First-principles data

With Boltzmann equation in r2SCAN, we obtain for orthorhombic NaCdVO4 [Cmcm, #63] (temperature: 300) a mean lattice thermal conductivity in r2SCAN at 300 K of 2.4 W/(m K), a lattice thermal conductivity in its worst direction at 300 K by the Boltzmann equation in r2SCAN of 2.05 W/(m K), a ratio of the best direction's lattice thermal conductivity to the worst's at 300 K by the Boltzmann equation in r2SCAN of 1.36, a mean width of the phonons, as a share of their frequency, at 300 K by the Boltzmann equation in r2SCAN of 5.9 % and a share of the lattice thermal conductivity that is tunnelling between modes at 300 K by the Boltzmann equation in r2SCAN of 19 %. Calculations on tetragonal La3AlCl2 [P4/mmm, #123] with r2SCAN+rVV10 yield a magnetic moment of 0.1 μB per atom.